amorphous GaF₃ (a-GaF₃), reaction Ga(acac)2* + F* → Ga vacancy + GaF(acac)2(g) at a top Ga atom (originally bonded to 5 F), 1.39 nm² slab cell by ωB97M-V//r2SCAN+rVV10 (remark: not checked against measurements; a state may be metastable; one site of one small amorphous model) → desorption energy of the etch product 3.22 eV
aluminium (#225), free-standing (111) slab, 5.07 nm thick,, number of atomic layers: 22, T: 300 K, transport axis: [1-21] by RPBE on rescaled r2SCAN geometries (remark: not checked against measurements) → ballistic conductance per width 80.5 G₀/nm, ballistic conductance per cross-sectional area 1.21 ×10¹⁵ S/m², ratio to the bulk's ballistic conductance per area 0.815, ratio to the bulk's conductivity (at the same constant relaxation time) 0.678
amorphous TiO2 with 4.1 OH per nm², H2O adsorbed on a full inhibitor layer of acetic acid (bound by AcOH + OH* → C2H3O2* + H2O; 4.1 per nm²), 1.46 nm² cell by r2SCAN+rVV10 (remark: includes a rearrangement of the surface; one patch of a glass that a learned potential made) → shortest distance from the molecule's O to the surface's Ti 2.22 Å, shortest distance from the molecule's H to the surface's O 1.39 Å, elongation of the molecule's most stretched O-H bond on adsorption 13 %, net Bader charge of the adsorbed molecule 0.01 e
a-InGaZnO₄ cooled at a rate of 270 × 10¹² K/s, O atom (bonded to 2 In and 2 Ga; 3.90 Å from the defect) at an O vacancy (charge +2; the missing O was bonded to 1 In, 2 Ga and 1 Zn; nearest metals Ga at 2.1 Å, In at 2.2 Å, Ga at 2.3 Å, Zn at 2.4 Å and Ga at 3.6 Å) by HSE06 on r2SCAN geometries (remark: such values missed their lab check; a learned potential made the glass) → quadrupole coupling C_Q of ¹⁷O 1.91 MHz
aqueous cleavage of the Al-N bond of [Al(OH)3-NH2]⁻ (a cluster model of AlN in an alkali) by HF with H3O⁺, explicit solvation by 3 extra waters, 1 molar etchant in preassociated form, bond from metal to entering group formed first by LC-ωPBE-D3(BJ)/SMD//B3LYP-D4 (remark: this method missed its lab check; the change with temperature is unreliable; the metal has fewer neighbors than in many solids, so may react far more easily than its film; the metal may hold too few waters; ωB97M-V's barriers on metals are below measured ones) → log10 of the Eyring rate per bond in s⁻¹ (80 °C, 1 mol/L of preassociated etchant) 8.6
clean (110)-oriented NiAl surface, surface Ni atom (bonded to 6 Al and 4 Ni, and to C of the adsorbate; level with the adsorbate-free surface's top heavy atom; Ni-Al 2.50 to 2.55 Å, Ni-Ni 2.81 to 2.91 Å, Ni-adsorbate C 1.75 Å) beside reacted W(CO)6 (split into C5O5W (on Al and Ni) and CO (on Ni)), θ = 1.08 nm⁻² by r2SCAN on r2SCAN+rVV10 geometries (remark: other products may be lower) → Bader charge of Ni (ground state) -1.21 e, Bader charge of Ni (with the core hole, counting its charge) -0.53 e
cleavage of hydrogen from surface-bound SiH₂Br₂, with SiHBr₂ and H both staying adsorbed, on tetragonal MoSi₂(112) terminated by silicon by r2SCAN+rVV10//rev-vdW-DF2 (remark: not checked against measurements) → reaction energy (each species adsorbed separately) -1.34 eV
gas-phase dissociation InMe2(vinyl)⁺ → InMe(vinyl)⁺ + CH3 by ωB97M-V//ωB97X-D3(BJ) (remark: not checked against measurements) → dissociation energy at 0 K 0.49 eV